Formula; Symmetry; Theory; Volume [Å³ per atom]
rhombohedral chromium silver selenide Cr6AgSe8; R-3; DFT (PBEsol); 17.3